## Fe$_{2}$AsI [P-6m2], on the lattice of Fe2AsBr
DFT-PBE results
DOS within ~0.2 eV of E$_{F}$: 0.876 states/eV per atom
average electron speed at the Fermi level: 1.983 10⁵ m/s
spin polarization P close to the Fermi level: -56.16 %
maximum local spin moment: 1.708 μB

## Sr$_{2}$TiSnO$_{6}$ [P4/mmm]
DFT-PBE results
cell volume per atom: 13.2 Å^3/atom

## TiNbSi2 [Cmmm], +2.4% biaxial strain in the (001) plane
DFT-PBEsol results
longest center-to-vertex distance in the Si coordination polyhedron: 2.971 Å
relative change in the (001) interplanar spacing: -2.191 %

## Ga$_{6}$AlN$_{3}$As$_{4}$ [R3m]
PET-OMat-S (machine-learned potential) results
lowest optical-branch frequency at the BZ center (negative for an imaginary mode): 35.81 1/cm

## NaGdSi2O6 [P-1]
PBE+U results
cell volume per atom: 14.9 Å^3/atom

## ordered HfS$_{0.5}$Se$_{0.5}$Te [P3m1], P3m1 order with 40% unlike pairs
r2SCAN+rVV10 results
remark: doubtful: it includes the strain energy of another functional's geometry
energy per atom referenced to the P3m1-ordered phase with 20% unlike pairs: -0.182 meV/atom

## LaLuAl$_{2}$O$_{6}$ [Fm-3m]
SevenNet-l3i5 (machine-learned potential) results
E$_{form}$: -3.21 eV atom⁻¹

## PbCd$_{4}$Se$_{5}$ [Imm2], -0.75% biaxial strain in the (010) plane
DFT-PBE results
electron effective mass: 0.64 mₑ